1T-PtSSe, sheet, 4 layers thick | DFT (r2SCAN) (remark: doubtful) | density of electronic states g(E) within roughly 0.2 eV on either side of the Fermi level: 0.124 states/eV per atom
Ga4AlSb5 (space group R3m), (11-20) surface, 4.3 Å film | PBE0 | calculated VBM–CBM gap: 2.28 eV [experimental value: Al0.2Ga0.8Sb (alloy, F-43m): band gap 0.94 eV (300 K, cast ingot, p-type 8.6e17 to 2.8e18 cm-3, optical)]
B1 O2 P1 S2 (space group C2) | MACE-MPA-0 (machine-learned potential) (remark: doubtful: the cell and its end members may not have kept one structure) | mixing enthalpy with respect to I-4 BPO4 and I-4 BPS4: 172.6 meV atom⁻¹
Nb1 S3 Te1 Zr1 (space group P3m1), Sc_Zr, site fraction 1/4 | rev-vdW-DF2 (remark: doubtful: it includes the strain energy of another functional's geometry) | energy of substitution: -0.44 eV
indium(I) bromide (space group Cmcm), sheet, 3 layers thick | rev-vdW-DF2 | ⟨dNN⟩: 3.030 angstrom | distance between the outermost atomic planes: 15.90 angstrom | avg. interlayer spacing: 6.179 angstrom
Al2 As1 Bi3 Ga2 (space group Fmm2) | DFT-PBEsol | mixing enthalpy with respect to P-4m2 GaAlBi2 and P-4m2 GaAlAs2: 22.41 meV atom⁻¹
IGZO (space group R3m), Hg_Ga, site fraction 1/4 | SevenNet-l3i5 (machine-learned potential) | energy of substitution: 5.19 eV
MgZn5O6 (space group P3m1) | optB86b-vdW | calculated largest eigenvalue gap in the neighborhood of the Fermi level: 1.058 eV | calculated occupied-unoccupied gap: 1.058 eV